Calculated properties

Zr3O (space group P6222), (11-22) surface | DFT-PBEsol | work function φ: 3.44 eV
BiSeO₂ (space group Pc, monoclinic) | r2SCAN+rVV10 | atomic volume: 18.1 Å^3/atom
TlAuS₂ (1 1 0) (space group P4/mbm, tetragonal) | DFT (r2SCAN) | IP: 4.13 eV
K₃LiGe₂Si₂ (space group Pnma, orthorhombic) | DFT (r2SCAN) | ρ_calc: 2.33 g/cm³ | decomposition energy (negative if stable): 10 meV per atom | cohesive energy per atom: 2.90 eV per atom
Ba₂SiSb₆ (space group C2/m, monoclinic) | DFT (r2SCAN) | atomic volume: 33.5 Å^3/atom
Mg₃NiO₄ (space group I4/mmm, tetragonal), plane: (0 0 1), along: 1 0 0 | DFT-PBEsol | τ_ideal: 26.5 GPa | shear strain at maximum shear stress: 28 %
Cr₂GeO₅ (space group Cc, monoclinic) | r2SCAN+U | largest site-resolved magnetic moment: 2.38 Bohr magnetons | spontaneous magnetization: 0.00 T | energy of the lowest non-ferromagnetic order relative to the ferromagnetic state: -25 meV per magnetic atom
CoPd₂Zn₃ (space group P4/mmm, tetragonal) | DFT-PBEsol | bulk elastic modulus: 176 GPa
SbB₂O₃F₃ (space group P1̄, triclinic) | r2SCAN+rVV10 | shear modulus G: 16 GPa | Young's modulus (Y): 40 GPa
SrInRhO₄ (space group Pnma, orthorhombic) | DFT (r2SCAN) | formation energy: -1.89 eV per atom
MgV2S3 (space group P63/mmc) | DFT (r2SCAN) | largest site-resolved magnetic moment: 2.30 Bohr magnetons | spontaneous magnetization: 0.00 T | energy of the lowest non-ferromagnetic order relative to the ferromagnetic state: -232 meV per magnetic atom
CoBr2 (space group Pna21) | hybrid DFT (HSE06) | atomic volume: 33.0 Å^3/atom